1. a-In–Ga–Zn–O with cation ratio In:Ga:Zn = 5:1:3, O atom (bonded to 3 In and 1 Zn; 3.86 Å from the defect) at interstitial H (charge -1; as H on metal; nearest metals In at 1.9 Å, In at 2.1 Å, Ga at 2.2 Å, Zn at 3.0 Å and Zn at 3.1 Å): LAK on r²SCAN geometries (remark: such values missed their lab check; a learned potential made the glass; usually not the lowest form at this charge) quadrupole coupling C_Q of ¹⁷O -2.56 MHz
2. a-In–Ga–Zn–O with cation ratio In:Ga:Zn = 2:1:2, O atom (bonded to 3 In; 2.97 Å from the defect) at an O vacancy holding one H (charge +1; as H on metal; the missing O was bonded to 3 In and 1 Ga; nearest metals Ga at 1.8 Å, In at 2.4 Å, In at 2.5 Å, In at 2.5 Å and Ga at 3.6 Å): HSE06 on r²SCAN geometries (remark: such values missed their lab check; a learned potential made the glass) quadrupole coupling C_Q of ¹⁷O 5.73 MHz